Calculated properties

Task: estimate the r²SCAN+rVV10 with HSE06 band edges result for the Ni (001)–Ca-ended CaZrO3 (010) (orthorhombic perovskite type) interface.
Answer: φBn 2.24 eV

Q: What does r2SCAN meta-GGA give for monoclinic PbZn8Sn3O16(001) (P2) (remark: may be polar)?
A: The specific surface energy is 1.24 J m⁻².

Q: What does HSE06 + SOC give for In0.125Ga0.875As0.8125P0.1875/In0.4375Al0.3125Ga0.25As0.3125P0.6875 on GaAs(001)?
A: The conduction band offset of In0.4375Al0.3125Ga0.25As0.3125P0.6875 with respect to In0.125Ga0.875As0.8125P0.1875 is 0.301 eV, the valence band offset of In0.125Ga0.875As0.8125P0.1875 with respect to In0.4375Al0.3125Ga0.25As0.3125P0.6875 is 0.368 eV, the theoretical bandgap of In0.125Ga0.875As0.8125P0.1875 is 1.30 eV and the theoretical bandgap of In0.4375Al0.3125Ga0.25As0.3125P0.6875 is 1.97 eV.

Task: estimate the r2SCAN meta-GGA result for the (110) surface of Ta3P (I-4).
Answer: WF 3.69 eV

Task: estimate the r²SCAN with HSE06 band edges result for a BaCu/a-SiO2 gate stack (remark: a learned potential made the glass; doubtful).
Answer: φBp 6.27 eV

Q: What does r²SCAN+rVV10 with HSE06 band edges give for the Ta (110)–KBr (110) (rock salt type) interface?
A: The φBn is 1.71 eV.

Task: estimate the r²SCAN with HSE06 band edges result for the VSi2–SiGe (110) interface.
Answer: φBn 0.728 eV and φBp 0.306 eV

Q: What does r2SCAN meta-GGA give for D022 niobium trialuminide?
A: The average volume per atom is 15.8 A^3/atom.

Task: estimate the HSE06 with r²SCAN's spin-orbit shift result for monolayer SiH stacked on monolayer HfNCl.
Answer: theoretical bandgap of HfNCl 3.37 eV and theoretical bandgap of SiH 2.91 eV

Task: estimate the r²SCAN+rVV10 result for the CaF2 (110)/AgAlTe2 (101) interface.
Answer: ideal work of separation 0.211 J m⁻², shortest interatomic distance across the interface 2.39 Å and interface dipole barrier -0.602 eV

Q: What does r2SCAN meta-GGA give for orthorhombic Ti19Si8 (Cmmm)?
A: The modulus of rigidity is 92 GPa and the elastic modulus (E) is 226 GPa.

Task: estimate the r²SCAN with HSE06 band edges result for the Al–BAs (110) interface (remark: this method failed a lab check: a barrier's change between two contacts on one III–V crystal; this method failed a lab check: a barrier's change between two nitrides or other such compounds on Si or Ge).
Answer: φBn 1.57 eV and φBp 0.196 eV